1. Ti3Os (Immm): PBEsol+DMFT largest persistent d-electron local moment in the paramagnet 0.183 μB, largest instantaneous d-shell magnetic moment 1.638 μB, effective mass enhancement 1.175
2. Cs2ZrBr5I (#107), -0.8% isotropic strain within the (100) plane: PBEsol calculated energy gap 2.17 eV
3. CaS3 (#113): r2SCAN CBM effective mass 0.62 m₀
4. CaZnVO4 (#74): HISS V/N 12.1 Å³/atom